PBEsol gives the band of the Sn-O stretch of OH bonded to Sn (one mode per cell) at the reacting site after the step Sn-O-H* + HfCl4 → Sn-O-HfCl3* + HCl (earlier: SnCl4 binds at O-H and loses Cl as HCl, then H2O replaces the grafted group's Cl with OH, releasing HCl (three times)) on α-cristobalite SiO2(101) surface with 4.9 single silanol groups per nm² (1.6 nm² supercell) (remark: such values missed their lab check in r2SCAN+rVV10; the product may have lower forms) a harmonic normal-mode frequency of 581 1/cm.